{"formula": "ordered HfSe1.5Te0.5", "sg": "Cm, no. 8", "case": "at 2 GPa", "xc": "rev-vdW-DF2", "density of states within about 0.2 eV of the Fermi energy [states/eV per atom]": 0.113}